Calculated properties

With r2SCAN+U, we obtain for Na3Sr2WO6 [C2/m] a net magnetic moment of 0.00 μB/atom.
With DFT-r2SCAN, we obtain for CaLa2NpN4 [Fmm2] a net magnetic moment of 0.38 μB/atom.